First-principles data

1. RhO(hfac)* → RhO* + hfac* on the Rh(100) surface, hfac: hexafluoroacetylacetonate: rev-vdW-DF2 (remark: an earlier saddle may be higher) breaking Rh-O bond distance at the TS 2.98 Å, abs(ν$_{imag}$) at the TS, rigid slab 4 1/cm, net adsorbate charge at the transition state from Bader analysis -1.55 e, E$_{ZPE}$(TS) − E$_{ZPE}$(IS) -0.03 eV